First-principles data

Formula, System, Method, Remark, Harmonic vibrational frequency [cm^-1], Harmonic wavenumber after deuteration (H → D) [cm^-1]
amorphous InGaZnO4 slab bearing 6.9 OH per square nanometer of surface, "band of the O-H stretch of weakly hydrogen-bonded OH bonded to Ga (one mode per cell) at the reacting site after the step O-ZrCl3* + H2O → O-ZrCl2(OH)* + HCl (earlier: ZrCl4 binds at O-H and loses Cl as HCl), 1.2 nm² cell", r2SCAN+rVV10, "such values missed their lab check in r2SCAN+rVV10; one small patch, and a learned potential made the glass; other bonds also changed, which the equation doesn't show; the product may have lower forms", 3721, 2709